We ran r²SCAN+rVV10 on single-layer α-In<sub>2</sub>Se<sub>3</sub>-structured Al<sub>2</sub>SeTe<sub>2</sub> with atomic planes Se/Al/Te/Al/Te from the bottom up (relaxed from a polar start, fourfold metal below and sixfold above) (remark: not checked against measurements; another form is lower than the polar one) and found that its Al-Se distance (Al with 4 neighbors) is 2.51 Å, its Al-Te distance (Al with 4 neighbors) is 2.53 Å, its shortest Al-Te distance (Al with 6 neighbors) is 2.68 Å and its longest Al-Te distance (Al with 6 neighbors) is 2.86 Å.